Q: What does rev-vdW-DF2//r2SCAN+rVV10 give for the etch step O3(g) → O (on 3 Ru) + O2 (on 3 Ru) (O3 breaking its O-O bond) on clean Ru(0001) (simulation cell with a 1.01 nm² cross-section parallel to the surface) (remark: not checked against measurements)?
A: The reaction energy (from the separated reactants to the product) is -6.57 eV.